Computed values

Q: What does PBEsol give for Sb at the Σ5 (310)/[001] symmetric tilt GB in body-centred cubic Mo (1 solute atom per 0.78 nm²) (remark: the same calculation in r2SCAN missed its lab check)?
A: The energy change on moving the solute from a substitutional site in bulk Mo to the most stable segregation site is -0.82 eV.